compound, theory, result
CH3C(C)CH adsorbed on Mo(110), rev-vdW-DF2, net Bader charge on the adsorbate -1.53 e; work function change on adsorption (one adsorbate per 1.12 nm²) -0.48 eV; highest harmonic wavenumber of the adsorbate 3028 cm-1
Al(CH3)I* on Al-terminated θ-CuAl2(001), rev-vdW-DF2, net Bader charge on the adsorbate 0.11 e; work function change on adsorption (one adsorbate per 1.46 nm²) 0.21 eV; highest harmonic wavenumber of the adsorbate 3013 cm-1
Ir(211) with adsorbed NHN, rev-vdW-DF2, net Bader charge on the adsorbate -0.39 e; work function change on adsorption (one adsorbate per 1.09 nm²) -0.37 eV; highest harmonic wavenumber of the adsorbate 3281 cm-1
SiF2I bound to the silicon-terminated (10-11) face of hexagonal-phase MoSi2, rev-vdW-DF2, net Bader charge on the adsorbate -0.38 e; work function change on adsorption (one adsorbate per 1.07 nm²) 0.27 eV; highest harmonic wavenumber of the adsorbate 831 cm-1